First-principles data

Formula & Space group & Case & Method & Electron affinity [eV] \\
\hline
Sn2S3Te & Imm2 & (110) surface, 10.9 Å film & DFT (PBE) & 5.37 \\
ordered InP0.5Sb0.5 & R3m, no. 160 & (11-20)-oriented surface, 6.6 Å film & DFT (PBEsol) & 4.60 \\
V2O5 & - & thin (010)-oriented layer, about 12 Å thick & DFT (PBEsol) & 5.44 \\
thortveitite-type In2Ge2O7 & - & (110)-oriented surface, 15.9 Å film & DFT (PBEsol) & 5.92 \\